AlMgRh2 (space group Fm-3m) was studied in PBEsol, where its lowest optical phonon at the zone centre (negative if imaginary) equals 194.5 cm⁻¹.
pyrite-type ruthenium disulfide (space group Pa-3) (at 6 GPa) was studied in PBEsol, where its lowest optical phonon at the zone centre (negative if imaginary) equals 185.0 cm⁻¹.
Within SevenNet-0 (machine-learned potential), BaCaNb2O6 (space group P4/mmm) is found to have a lowest optical phonon at the zone centre (negative if imaginary) of -100.5 cm⁻¹.
CaPd2Si2 (space group I4/mmm) was studied in PBEsol, where its lowest optical phonon at the zone centre (negative if imaginary) equals 118.5 cm⁻¹.
GeSi2Sn (space group P-4m2) (-2% biaxial strain in the (001) plane) was studied in GFN1-xTB (tight binding), where its lowest optical phonon at the zone centre (negative if imaginary) equals 42.35 cm⁻¹.
Within EAM (force field), CsCl-type nickel monoaluminide (+3.6% uniaxial strain along [001]) is found to have a lowest optical phonon at the zone centre (negative if imaginary) of 318.3 cm⁻¹.
CHfN3Zr3 (space group Amm2) was studied in PET-OMat-S (machine-learned potential), where its lowest optical phonon at the zone centre (negative if imaginary) equals 120.1 cm⁻¹.
1T-hafnium diselenide (space group P-3m1) (at 1 GPa) was studied in PET-OMat-S+D3(BJ) (machine-learned potential), where its lowest optical phonon at the zone centre (negative if imaginary) equals 91.36 cm⁻¹.
Within MACE-MPA-0 (machine-learned potential), MgSnS2 (space group P4/mmm) is found to have a lowest optical phonon at the zone centre (negative if imaginary) of -40.73 cm⁻¹.
Within GFN1-xTB (tight binding), Ge5Si (space group Imm2) (-1% uniaxial strain along [100]) is found to have a lowest optical phonon at the zone centre (negative if imaginary) of 65.04 cm⁻¹.
GaInSSe (space group R3m) was studied in MACE-MPA-0+D3(BJ) (machine-learned potential), where its lowest optical phonon at the zone centre (negative if imaginary) equals 54.56 cm⁻¹.
Within PET-OMat-S (machine-learned potential), AsNi2SbZn2 (space group P4mm) is found to have a lowest optical phonon at the zone centre (negative if imaginary) of 83.70 cm⁻¹.